Computed values

Q: What does RPBE give for a Cl interstitial defect in orthorhombic rhodium silicide [Pnma, no. 62] (remark: not checked against measurements; a host atom left its site as it relaxed; may not be converged with the cell's size; may depend on the cell's size)?
A: The ΔEf relative to the most stable Cl site (Rh-rich limit set by E_f = 0 for a native defect) is 4.21 eV, the ΔEf relative to the most stable Cl site (Si-rich limit set by E_f = 0 for a native defect) is 3.06 eV and the formation energy relative to the most stable Cl site, at the midpoint of the chemical potential range is 2.80 eV.

Q: What does DFT-HSE06 give for Ag on the C site in 4H-silicon carbide (substitutional site 2b, coordination number 4 with Si ligands, mean bond length at the site 1.88 Å) (remark: less sure for a partly filled d or f shell; a lower state may be missing; the host's gap may be too narrow)?
A: The (+2/+1) CTL above the VBM is 1.63 eV, the (+2/+1) CTL below the CBM is 1.51 eV, the (+1/0) CTL above the VBM is 2.31 eV, the (+1/0) CTL below the CBM is 0.83 eV, the (0/−1) CTL above the VBM is 2.73 eV and the (0/−1) CTL below the CBM is 0.41 eV.

Q: What does r²SCAN+rVV10//rev-vdW-DF2 give for CCO adsorbed on Ru(0001) (remark: the same calculation in rev-vdW-DF2 missed its lab check)?
A: The energy of formation from CH₄(g), H₂O(g) and H₂(g) is 2.79 eV.

Q: What does ωB97M-V/SMD//B3LYP-D4 give for the first intermediate in the aqueous cleavage of the In-O bond of [In(OH)3-OSi(OH)3]⁻ (a cluster model of a silicate of In) by HCl (3 further explicit waters, etchant at 1 mol/L, its parts already together, a path on which the metal first binds the new group; at this point: with the bond whole and a new group other than water on the metal)?
A: The Wiberg index of the scissile In–O bond to the leaving group is 0.47, the IAO partial charge of the central In is 1.44 e, the IAO atomic charge on the departing O atom is -1.08 e and the Wiberg bond index of the newly formed In–Cl bond is 0.60.

Task: estimate the HSE06 on r²SCAN geometries result for an O atom (bonded to 3 In; 3.90 Å from the defect) at interstitial H (charge -1; as a hydroxyl; nearest metals In at 2.5 Å, In at 2.8 Å, In at 2.8 Å, Ga at 2.8 Å and Zn at 2.9 Å) in amorphous mixed oxide of indium, gallium and zinc in the atomic proportions 10:1:1 (remark: such values missed their lab check; a learned potential made the glass; it may ionize in a larger cell; metals trap two of the electrons, and in HSE06 such forms are almost never as stable as charge +1; includes a lasting rearrangement of the glass).
Answer: ¹⁷O NMR quadrupolar coupling parameter C_Q 4.98 MHz

Q: What does r²SCAN+rVV10 give for MoF6 adsorbed on a full inhibitor layer of acetic acid (bound by AcOH + NH2* → C2H3O2* + NH3; 4.3 per nm²), less one molecule per cell, on amorphous Si3N4 with 4.3 NH2 and 4.3 NH per nm² (1.16 nm² cell) (remark: not checked against measurements; one patch of a glass that a learned potential made; the slab has a lower form)?
A: The molecular E_ads, negative for exothermic adsorption is -0.90 eV.

Task: estimate the r²SCAN+rVV10 result for the reaction MoOF4 → MoOF3* + F* on Cu2O(100) with 5.6 bridging OH per nm² (a model of copper's native oxide) (1.43 nm² cell).
Answer: dTS(Mo–O) of the bond formed in the reaction 2.12 Å, dTS(F–Cu) of the bond formed in the reaction 2.09 Å, Mo–F separation at the saddle point for the bond that breaks 2.96 Å and lower limit of the transition-state imaginary frequency 95 1/cm

Q: What does rev-vdW-DF2 give for the reaction Ni(Cp)* + H* → Ni* + CpH* on Ni/Si-terminated NiSi(111) (remark: this method puts whole depositions too far uphill)?
A: The reaction energy with each species adsorbed separately is 0.06 eV.

Q: What does r²SCAN ΔSCF on r²SCAN+rVV10 geometries give for a surface Cu atom (bonded to 9 Cu, and to C of the adsorbate; 0.1 Å above the adsorbate-free surface's top heavy atom; one of 2 alike) beside intact adsorbed tricarbonyl(1,3-cyclohexadiene)ruthenium on clean (111) surface of copper (surface coverage 1.14 nm⁻²) (remark: its lab check passed, but had no case like this; at best metastable, as a reacted form is lower)?
A: The BE(Cu 2p3/2) relative to the Fermi edge with single-line experimental calibration is 933.28 eV, the Cu 2p3/2 core-level shift with respect to the substrate line is 0.48 eV, the initial-state component of the Cu 2p3/2 binding energy shift with respect to the substrate line is 0.65 eV and the final-state component of the Cu 2p3/2 CLS (referenced to the substrate line) is -0.17 eV.

Task: estimate the HSE06 ΔSCF on r²SCAN+rVV10 geometries result for a surface Si atom (bonded to 3 Si, and to Cl of the adsorbate; 0.3 Å below the adsorbate-free surface's top heavy atom) beside reacted SiMe2Cl2 (split into C2H6ClSi (on Si) and Cl (on Si)) on clean Si(100)-p(2×2) surface with asymmetric dimers (surface coverage 0.85 nm⁻²) (remark: its lab check passed, but had no case like this; other products may be lower).
Answer: Si 2p3/2 XPS binding energy referred to the vacuum level of the surface before adsorption and calibrated to a single measured peak 105.17 eV and Si 2p3/2 core-level shift with respect to the substrate line 0.88 eV

Task: estimate the DFT-PBEsol result for randomly placed Nb vacancies in Al3Nb [I4/mmm] (D022 structure, 12.0 per 100 lattice sites, or 48% of the Nb sites) (remark: a cell changed shape, which a film might not allow).
Answer: shortest Nb–Nb distance 3.55 Å, minimum Nb–Al nearest-neighbor distance 2.64 Å and shortest Al–Al distance 2.50 Å

Q: What does HSE06 ΔSCF on r²SCAN geometries give for C on O's site next to Cl on O's site in beta-Ga2O3 [C2/m] (charge +1, on the O site with 3 Ga at 1.84 to 1.94 Å, atom: C with 1 O at 1.61 Å and 3 Ga at 1.94 to 1.95 Å, part of the defect) (remark: such values missed their lab check)?
A: The C 1s core-level binding energy shift relative to interstitial C in charge state +4 is -8.23 eV.

Q: What does r²SCAN+rVV10 give for a single cobalt adatom on a bare AlN(101̄0) surface (remark: this method missed its lab check on metal adatoms; functionals disagree on its spin)?
A: The adsorption energy relative to the free atom (negative = bound) is -2.722 eV.

Q: What does ωB97M-V/SMD//B3LYP-D4 give for the intermediate in the aqueous cleavage of the Si-N bond of Si(OH)3-NH2 (a cluster model of silicon nitride) by HCl (3 further explicit waters, etchant at 1 mol/L, its parts already together, associative path; at this point: adduct)?
A: The Wiberg index of the scissile Si–N bond to the leaving group is 0.49, the IAO partial charge of the central Si is 1.79 e, the IAO atomic charge on the departing N atom is -0.78 e and the Wiberg bond index of the newly formed Si–Cl bond is 0.47.

Q: What does LAK on r²SCAN geometries give for an O atom (bonded to 1 Ga and 2 Zn; to 2 Ga and 1 Zn without the defect; 3.50 Å from the defect) at an O vacancy holding one H (charge +1; as H on metal; the missing O was bonded to 2 In, 1 Ga and 1 Zn; nearest metals Ga at 1.8 Å, In at 2.2 Å, In at 2.6 Å, Zn at 3.6 Å and Zn at 3.7 Å) in amorphous InGaZnO₄ with a low mass density of 5.53 g cm⁻³ (remark: such values missed their lab check; a learned potential made the glass; includes a lasting rearrangement of the glass)?
A: The ¹⁷O NMR quadrupolar coupling parameter C_Q is 3.86 MHz.

Q: What does scalar-relativistic MP2 give for the B–Ar pair (neutral atoms, isolated) (lowest-energy electronic solution found, vs. two non-interacting atoms) (remark: not checked against measurements)?
A: The potential energy of interaction with the atoms 1.3 Å apart is 7.966 eV, the potential energy of interaction with the atoms 1.4 Å apart is 5.489 eV, the potential energy of interaction with the atoms 1.5 Å apart is 3.923 eV, the potential energy of interaction with the atoms 1.6 Å apart is 2.899 eV, the potential energy of interaction with the atoms 1.8 Å apart is 1.689 eV and the potential energy of interaction with the atoms 2 Å apart is 1.005 eV.

Task: estimate the RPBE result for Rh/Rh(111), single adatom at an A-type step with alternating Rh and W edge atoms (remark: the same calculation in r2SCAN+rVV10 missed its lab check on metal adatoms; the added element's arrangement is assumed).
Answer: energy change on adsorbing a free atom at the step's foot (negative if bound) -5.216 eV

Task: estimate the transition-state theory on optB88-vdW//r²SCAN+rVV10 result for the reaction [C4H9S]* + Hf(NMe2)4 → NMe2* + [C4H9S]Hf(NMe2)3 (Hf(NMe2)4 = tetrakis(dimethylamido)hafnium) at a full inhibitor layer of butanethiol (bound by BuSH + OH* → C4H9S* + H2O; 5.7 per nm²) on wurtzite CoO(0001) with 5.7 bridging OH per nm² (a model of native cobalt oxide) (A = 1.40 nm², P = 10 Pa) (remark: not checked against measurements; from a constrained structure, not a true saddle; the final products' energy is unknown; this method nearly closes the oxide's gap; with estimated vibrations).
Answer: lg(r_net / s⁻¹) per site, competing pathways excluded, T = 150 °C -98.3, lg(r_net / s⁻¹) per site, competing pathways excluded, T = 250 °C -80.5 and lg(r_net / s⁻¹) per site, competing pathways excluded, T = 350 °C -68.4

Task: estimate the optB88-vdW//r²SCAN+rVV10 result for HfCl4 adsorbed on a full inhibitor layer of CF3COOH (bound by CF3COOH → C2OF3* + O* + ½ H2; 3.4 per nm²) on bare W(110) (1.48 nm² cell) (remark: not checked against measurements).
Answer: molecular E_ads, negative for exothermic adsorption -1.15 eV

Task: estimate the B3LYP-D4/C-PCM result for aqueous-phase oxidation of the Ge-H bond in the GeH₂(GeH₃)-H cluster model of Ge by the HO₂⁻ anion (microsolvated by 3 additional waters, 1 mol/L etchant, concerted oxidation) (remark: this method missed its lab check; B3LYP-D4 and ωB97M-V disagree, so the saddle may be misplaced; ωB97M-V's barriers for Ge and SiGe are far above those from measured etch rates).
Answer: G(top) − G(bottom) at 25 °C for the two points that set the ωB97M-V barrier 109.3 kJ/mol

Task: estimate the r²SCAN-D4/SMD//B3LYP-D4 result for the aqueous oxidation of the Ge-Sn bond of GeH3-SnH3 (a cluster model of GeSn) by H2O2 (3 further explicit waters, etchant at 1 mol/L, one-step oxidation) (remark: this method missed its lab check).
Answer: Gibbs free energy of the reactant complex relative to the separated reactants at 25 °C 27.8 kJ/mol, relative free energy of the TS (Ge-Sn and O-O cleavage with Ge-O and Sn-O formation, separated reactants = 0, 25 °C) 119.5 kJ/mol and G_rel of the product complex (25 °C, reference: infinitely separated reactants) -311.8 kJ/mol

Q: What does DFT-HSE06 give for Sn on the Al site in zinc-blende aluminum arsenide (chemical potentials referenced to the elemental phases) (remark: not checked against measurements)?
A: The formation energy with the Fermi level at midgap is 1.25 eV, the favored charge state for the Fermi level at the gap center is 1 e and the E_form at the VBM (q = +1) is 0.21 eV.

Task: estimate the RPBE//rev-vdW-DF2 result for Ti(CH₃)₂* → Ti(CH₂)(CH₃)* + H* on N/Ti-terminated TiN(100) (remark: this method puts whole depositions too far uphill).
Answer: reaction energy with each species adsorbed separately 0.97 eV

Q: What does ωB97M-V without VV10//ωB97X-D3(BJ) give for gaseous Ph (name: phenyl radical)?
A: The total dipole moment is 0.87 D.